DFT results

When cubic Ag₂NaCs₃Si₃Te₉ in P2₁3 is calculated with r2SCAN+rVV10, the net magnetic moment μ is 0.00 μ_B/atom. We ran r²SCAN on orthorhombic RuAsP in Pmn2₁ and found that its net magnetic moment μ is 0.00 μ_B/atom. We ran r²SCAN on tetragonal In₈PtY₂ in P4/mmm and found that its net magnetic moment μ is 0.00 μ_B/atom. We ran r²SCAN on trigonal Zn₂CaOS₂ in P3m1 and found that its net magnetic moment μ is 0.00 μ_B/atom. We ran r2SCAN+rVV10 on tetragonal VCuAg₂O₄ in I4̄ and found that its net magnetic moment μ is 0.00 μ_B/atom. We ran r2SCAN+rVV10 on orthorhombic Hf₂OS₃ in Pnma and found that its net magnetic moment μ is 0.00 μ_B/atom. We ran r²SCAN on tetragonal NbLi₂Na₂O₄ in I4/mmm (remark: the magnetic order is undecided) and found that its net magnetic moment μ is 0.08 μ_B/atom. We ran r2SCAN+rVV10 on Cs3Sb2Br9 in P-3m1 and found that its net magnetic moment μ is 0.00 μ_B/atom. When rhombohedral TcLi₈O₆ in R3̄ is calculated with r2SCANh, the net magnetic moment μ is 0.00 μ_B/atom. We ran r2SCAN+U on tetragonal V₃Ni₂Pb₂AgO₁₂ in I4₁/acd (remark: the magnetic order is undecided) and found that its net magnetic moment μ is 0.20 μ_B/atom. When monoclinic SnScS₃ in C2/m is calculated with r²SCAN, the net magnetic moment μ is 0.00 μ_B/atom. We ran r2SCAN+U on Tl3MnO3 in P-1 and found that its net magnetic moment μ is 0.00 μ_B/atom. We ran HSE06 on monoclinic CuGeSiAs₃ in Cc and found that its net magnetic moment μ is 0.00 μ_B/atom. When hexagonal AlTb₂ in P6₃/mmc is calculated with PBEsol (remark: 4f moments left out), the net magnetic moment μ is 0.00 μ_B/atom. We ran r²SCAN on orthorhombic TaDyON₂ in Pna2₁ (remark: 4f moments left out) and found that its net magnetic moment μ is 0.00 μ_B/atom. When Pt3Si2 in R-3c is calculated with r²SCAN, the net magnetic moment μ is 0.00 μ_B/atom. We ran r2SCAN+rVV10 on tetragonal Ga₂HgSiSb₄ in I4̄2m and found that its net magnetic moment μ is 0.00 μ_B/atom. We ran r²SCAN on Cs2SmReN4 in P21/m (remark: 4f moments left out) and found that its net magnetic moment μ is 0.00 μ_B/atom. We ran r²SCAN on monoclinic Zr₆Hf₄CsAs₈Te₄ in P2/m and found that its net magnetic moment μ is 0.00 μ_B/atom. When rhombohedral TaK₃S₄ in R3m is calculated with r2SCAN+rVV10, the net magnetic moment μ is 0.00 μ_B/atom. When cubic Ir₂LiAs in Fm3̄m is calculated with PBEsol, the net magnetic moment μ is 0.00 μ_B/atom. We ran r²SCAN on orthorhombic Ag₅Te₄ in Pmm2 and found that its net magnetic moment μ is 0.00 μ_B/atom. We ran r²SCAN on tetragonal ThHo₈ in I4/mmm (remark: 4f moments left out) and found that its net magnetic moment μ is 0.00 μ_B/atom. When rhombohedral InBiSe₂ in R3̄m is calculated with r2SCAN+rVV10, the net magnetic moment μ is 0.00 μ_B/atom.